DFT results

trigonal TaSi5C6 in P3m1, (0001) in-plane biaxial strain of +3%
functional: PET-OMat-S (machine-learned potential)
average volume per atom: 11.7 Å3/atom